First-principles data

compound & space group & case & theory & result \\
\hline
Cd5SSeTe3 & R3m & -1.6% uniaxial strain along [0001] & hybrid DFT (HSE06) & lowest optical phonon frequency at Γ (imaginary shown as negative) 22.25 cm⁻¹ \\
Fe3CoMn2 & P4/mmm & at 10 GPa & MEAM (force field) & lowest optical phonon frequency at Γ (imaginary shown as negative) 81.57 cm⁻¹ \\
RbClF & I4/mmm, #139 & - & SevenNet-0 (machine-learned potential) & lowest optical phonon frequency at Γ (imaginary shown as negative) 46.89 cm⁻¹ \\
LaHgHfAs3 & P2_1/m, #11 & - & DFT (r2SCAN) & lowest optical phonon frequency at Γ (imaginary shown as negative) 36.03 cm⁻¹ \\
GaPOS3 & P1 & -1.2% uniaxial strain along [001] & DFT (r2SCAN) & lowest optical phonon frequency at Γ (imaginary shown as negative) 95.95 cm⁻¹; mean electronic dielectric constant ε∞ 4.444; direction-averaged n(0) 2.108 \\
Tl2SnTe & I-42d, #122 & on the lattice of In2SnTe & SevenNet-0 (machine-learned potential) & lowest optical phonon frequency at Γ (imaginary shown as negative) 19.99 cm⁻¹ \\
Mg2ZrTiO6 & C2/m & - & SevenNet-l3i5 (machine-learned potential) & lowest optical phonon frequency at Γ (imaginary shown as negative) -167.7 cm⁻¹ \\
Cs2NaIrCl6 & Fm-3m & +0.8% uniaxial strain along [110] & DFT (r2SCAN) & lowest optical phonon frequency at Γ (imaginary shown as negative) 51.70 cm⁻¹; mean electronic dielectric constant ε∞ 3.067; direction-averaged n(0) 1.751 \\